Within HISS, Cu2InAlS4 (I-4) is found to have a calculated band gap of 2.78 eV. Within DFT (r2SCAN), MgZnZr2Rh2 (Imma) is found to have a calculated band gap of 0.00 eV. Li2PbGeSe2S2 (Fmm2) was studied in hybrid DFT (HSE06), where its calculated band gap equals 2.69 eV. Within rVV10, monoclinic ScBrI2 (C2/m, no. 12) (1.5 GPa) is found to have a calculated band gap of 1.11 eV. Within DD-r²SCANH, orthorhombic Sr2MgP2 (Cmc2_1, no. 36) is found to have a calculated band gap of 2.39 eV. tetragonal RbScO2 (I-42d, no. 122) (lattice fixed to that of RbAlO2) was studied in hybrid DFT (HSE06), where its calculated band gap equals 5.97 eV. tetragonal Pb3GeTe8 (P422, no. 89) was studied in r²SCAN+SOC, where its calculated band gap equals 0.00 eV. Within hybrid DFT (HSE06), monoclinic IrAgCu2 (P2/m, no. 10) is found to have a calculated band gap of 0.00 eV.